Computed values

formula; symmetry; case; theory; remark; result
wurtzite ZnO; P63mc; Sb replacing Zn (SbZn), μ_tot(q = +3) = 0 μB, μ_tot(q = +2) = 1 μB, q = +3 in a metastable atomic configuration; HISS; one charge is never the lowest (negative U); "offset ΔQ of the potential energy curve minima for charge states +3 and +2 1.74 amu^½ Å; maximum atomic displacement between charge states +3 and +2 0.13 Å"
gaseous Hf(NHSiH2NHSiH2(cyclo[C(CH3)CHCHCHCH]))(CH3O)(MeCp)(CH3); -; -; ωB97X-D3(BJ); -; dipole moment μ 2.18 D
C on O's site near the interface of amorphous Al2O3 on bixbyite In2O3(001); -; 6.2 Å into the bixbyite In2O3 from interface 1; HISS; "one site in one model; a metastable level in HSE06; a nearby site is lower; a lower state of another sort isn't counted; includes a wider rearrangement of the stack; an unsure charge correction; the same calculation in HSE06 missed its lab check"; ε(+4/+3) relative to the valence band maximum of bixbyite In2O3 3.11 eV
diamond-cubic Ge; Fd-3m; substitutional Ni (NiGe), with 1 × 10²⁰ cm⁻³ of charge-neutral defects; PBEsol (partly with r2SCAN force constants) + T-matrix and Boltzmann transport; "the same calculation in r2SCAN missed its lab check; rough, as its electronic state depends on the k-points; the host's gap nearly or wholly closes in this functional; rough, as an atom is too loosely held to be harmonic; the force constants are rough"; "⟨τph-def⁻¹⟩ at 0.5 THz (IFC perturbation only) 20 ns⁻¹; ⟨τph-def⁻¹⟩ at 1 THz (IFC perturbation only) 55 ns⁻¹; ⟨τph-def⁻¹⟩ at 1.5 THz (IFC perturbation only) 26 ns⁻¹; ⟨τph-def⁻¹⟩ at 2 THz (IFC perturbation only) 63 ns⁻¹; ⟨τph-def⁻¹⟩ at 3 THz (IFC perturbation only) 76 ns⁻¹; ⟨τph-def⁻¹⟩ at 4 THz (IFC perturbation only) 14 ns⁻¹"
wurtzite AlN; P63mc; O-Sc pair (ON–ScAl), charge state -1; r²SCAN; -; "net atomic charge from Bader analysis for one N atom 3.4 Å from the center of the defect -2.43 e; N Bader charge averaged over 2 atoms located 3.5 Å from the center of the defect -2.40 e; Al Bader charge averaged over 2 atoms located 3.7 Å from the center of the defect 2.40 e; net atomic charge from Bader analysis for one N atom 4.5 Å from the center of the defect -2.39 e"
the reaction Rh(C2H4)2(Cp)* → Rh(C2H4)2* + (Cp)* on Rh(111) precovered with 5.1 O per nm²; -; 1.57 nm² cell; rev-vdW-DF2; "this method missed its lab check on clean surfaces' barriers; only an estimate, as no saddle converged"; activation energy (Ea) relative to the adsorbed reactant state 1.00 eV
ZnGaInO4; P2/m; Li-Sn pair (LiZn–SnGa), Ga and Zn ordered in rows, charge +1, spin 1/2, about C1 symmetry, nucleus: Li with 4 O at 1.91 to 2.14 Å, part of the defect, 2.14 Å from the atom with the most spin; HSE06; -; "smallest-magnitude principal value of the ⁷Li hyperfine tensor 1.72 MHz; intermediate-magnitude principal component of the ⁷Li HFC tensor -4.32 MHz; largest-magnitude principal value of the ⁷Li hyperfine tensor -5.17 MHz"
indium gallium oxide (amorphous, 1 In per 2 Ga); -; "O atom (bonded to 2 In and 1 Ga; 2.61 Å from the defect) at an O vacancy with one H 4.3 Å away (charge +1; as H on metal; the missing O was bonded to 1 In and 2 Ga; the metals nearest to the vacant site are Ga at 1.9 Å, In at 2.0 Å, Ga at 2.3 Å, In at 2.9 Å and Ga at 3.5 Å)"; HSE06 on r2SCAN geometries; "such values missed their lab check; a learned potential made the glass"; oxygen-17 quadrupolar coupling C_Q 4.37 MHz
SiH2I2 adsorbed on Si-terminated C54-TiSi2(111) precovered with 3.9 (Cp) per nm²; -; slab cell with a surface area of 1.82 nm²; rev-vdW-DF2; "an adsorbed state may be short-lived; it may split as it lands; the layer has a lower arrangement that the search missed"; "longest I-Si bond length in the adsorbate 2.46 Å; intra-adsorbate Si–H bond length 1.49 Å"
adsorbed TiBr on the aluminum-terminated (110) surface of Al3Ti already bearing 5.7 Al(CH3) per square nanometer; -; slab cell with a surface area of 1.4 nm²; optB88-vdW//rev-vdW-DF2; "the same calculation in rev-vdW-DF2 missed its lab check on clean surfaces; the layer rearranges into a lower form than its reference; the search may have missed a lower arrangement of the layer"; formation energy w.r.t. Ti(s) + HBr(g) + H2(g) -2.39 eV
bare CoSi2(111), ending in a Si-Co-Si trilayer; -; "C atom (bonded to 3 H and N; C-N 1.49 Å; one of 5 alike) of intact adsorbed Al(NMe2)3, coverage 0.91 per nm²"; RPBE ΔSCF on r2SCAN+rVV10 geometries; its lab check passed, but had no case like this; C 1s BE (vs. EF, one-point calibration to experiment) 285.45 eV
HfO2; -; Hf recoil, baddeleyite-type monoclinic phase, a < b < c, β = 99°, 7 O neighbours, 192 atoms at 0 K, PKA launched ≈3° from [010], at 38° to the closest bond vector, impact parameter 1.3 Å to the O atom 1.6 Å along the path, one run with a 42.8 eV PKA; r2SCAN molecular dynamics; -; "time of maximum potential energy 115.0 fs; distance between the recoiling atom and its original site at the time of maximum PE 3.71 Å; closest approach between any two hafnium atoms in the cell 2.17 Å; d_min(Hf–O) reached in the cell 1.66 Å; closest approach between any two oxygen atoms in the cell 1.99 Å"
clean Cu(100) surface; -; "C atom (in C6H16NSi; bonded to 3 H and C; one of 4 alike) of reacted SiH3(NiPr2) (split into C6H16NSi (on Cu) and H (on Cu)), surface concentration Γ = 0.99 nm⁻²"; r2SCAN+rVV10; other products may be lower; "internuclear distance of the carbon-hydrogen bond 1.09 Å; length of the C–C bond 1.52 Å; vertical position with respect to the top non-H surface atom prior to adsorption 4.4 Å"
Q³ α-cristobalite SiO2(101) surface (4.9 SiOH nm⁻²); -; "band of the bend of OH bonded to Si (mixed with the motion of the slab's own bonds; one mode per cell) at the reacting site before the step O-HfCl3* + H → O-HfCl2* + HCl (earlier: HfCl4 binds at O-H and loses Cl as HCl), 1.6 nm² per periodic cell"; r2SCAN+rVV10; "not checked against measurements; less sure, as it couples to atoms that were held"; IR intensity per cell with the field normal to the surface 37 km/mol
reaction NiCl2* + SiCl3* → NiCl* + SiCl4* on Ni/Si-terminated NiSi(010) (axes b < a < c); -; -; harmonic transition-state theory on RPBE//rev-vdW-DF2; -; "log10 of the forward rate coefficient in s⁻¹ per surface site at 200 °C, for unit coverages of the reactants 4.5; log10 of the forward rate coefficient in s⁻¹ per surface site at 300 °C, for unit coverages of the reactants 5.9; log10 of the forward rate coefficient in s⁻¹ per surface site at 400 °C, for unit coverages of the reactants 6.9; log10 of the backward rate constant in site⁻¹ s⁻¹ at 300 °C and unit coverages 8.5"
Mo3Si; Pm-3n; -; r²SCAN; not checked against measurements; bulk Sharvin conductance per unit area in the [110] direction at room temperature 0.781 ×10¹⁵ S/m²
4H-SiC; -; Zn interstitial (Zn_{i}), 4H phase, neutral defects at a density of 1×10^20 cm^-3, orientationally averaged; r2SCAN + T-matrix and Boltzmann transport; this method missed its lab check; "suppression of the phonon thermal conductivity at room temperature 64 %; 300 K thermal resistivity rise due to defects 4.2 m K/kW"
otherwise hydrogen-terminated Si(110) surface; -; band of the antisymmetric Sn-Cl stretch of Cl bonded to Sn (2 modes per cell) at the reacting site after the step SnCl4(g) → SnCl3* + Cl* (at two bonded surface atoms (bare Si and bare Si)), 1.3 nm² per periodic cell; r2SCAN+rVV10; the product may have lower forms; "intensity-weighted centroid of the harmonic frequencies 354 1/cm; ν̃_harm with H replaced by ²H 354 1/cm"
gaseous InBr3(NHMe2); -; name: tribromo(dimethylamine)indium; G0W0@ωB97X-D3(BJ)//ωB97X-D3(BJ); not checked against measurements; "electron binding energy of occupied level 2, numbered downward from the highest with degenerate levels taken together 10.4 eV; electron binding energy of occupied level 3, numbered downward from the highest with degenerate levels taken together 10.6 eV; electron binding energy of occupied level 4, numbered downward from the highest with degenerate levels taken together 11.6 eV; electron binding energy of occupied level 5, numbered downward from the highest with degenerate levels taken together 11.9 eV; electron binding energy of occupied level 6, numbered downward from the highest with degenerate levels taken together 14.3 eV; electron binding energy of occupied level 7, numbered downward from the highest with degenerate levels taken together 14.6 eV"
near-interface O vacancy at SiO2 on fully relaxed Si0.5Ge0.5(001); -; 0.1 Å into the Si0.5Ge0.5 from interface 1, total charge 0, reaction: Si-Si + H2 → Si-H + H-Si; r2SCAN+rVV10 + transition-state theory with a kT/h prefactor; "one path at one site in one model; not checked against measurements"; "decadic logarithm of the ZPVE-corrected rate constant of the reverse reaction in s⁻¹ at 125 °C -7.2; decadic logarithm of the ZPVE-corrected rate constant of the reverse reaction in s⁻¹ at 400 °C 1.3"
AlOs; Pm-3m; Pd diffusing by the vacancy mechanism, replacing aluminum, with an aluminum-site vacancy as its partner; r²SCAN; "not checked against measurements; a lower, disordered structure isn't counted; in the lowest pair an atom of Os has filled the Al vacancy and left its own site empty"; vacancy–solute binding energy, positive for attraction 0.45 eV
amorphous InGaZnO_x (In/Ga/Zn molar ratio 1/3/2); -; "O atom (bonded to 2 Ga and 1 Zn; 2.76 Å from the defect) (the higher in coupling of 2 such) at an O vacancy (charge 0; the missing O was bonded to 1 In and 2 Ga; nearest metals Ga at 1.6 Å, Ga at 1.8 Å, In at 2.5 Å, Ga at 3.0 Å and Zn at 3.2 Å)"; r²SCAN; "such values missed their lab check; a learned potential made the glass"; "oxygen-17 quadrupolar coupling C_Q 5.53 MHz; η (EFG) 0.17"
amorphous InGaZnO_x (In/Ga/Zn molar ratio 3/2/1); -; "O atom (of a hydroxyl; neighbours Zn at 2.01 Å (which has 4 O), Ga at 2.03 Å (5 O), Zn at 2.12 Å (4 O); H at 0.992 Å; 0.99 Å from the defect) at interstitial H (charge +1; as a hydroxyl; nearest metals Ga at 2.4 Å, Zn at 2.4 Å, Zn at 2.6 Å, In at 2.6 Å and In at 2.7 Å)"; r2SCAN with half a core hole; "such values missed their lab check; a learned potential made the glass"; "defect-induced shift of the same atom's O K-edge onset 2.03 eV; O K-edge NEXAFS centroid shift referenced to the same atom without the defect 1.67 eV"
hexagonal La2O3; P-3m1; interstitial Ta, in the lowest form on its migration path; HSE06; "a rival form or path lies close; not checked against measurements"; "relaxation volume for q = +2, EF at the VBM 17.2 Å^3; relaxation volume for q = +2, EF at the CBM 18.9 Å^3"